crystal	symmetry	case	theory	result
Y3Pd2In3	P-62m	-1.6% biaxial strain in the (0001) plane	rMS-RPBEl	density of states within about 0.2 eV of the Fermi level 0.663 states/eV per atom; mean in-plane stress, positive in tension -1.411 GPa
Hf-Ir-In compound HfIrIn₅	P4/mmm	-	DFT (LDA)	density of states within about 0.2 eV of the Fermi level 0.454 states/eV per atom